Calculations on a tellurium substitutional on sulfur (TeS) in BaMgS2O8 (R-3) (substitution level 1/8) with SevenNet-l3i5 (machine-learned potential) yield a substitution energy of 3.62 eV.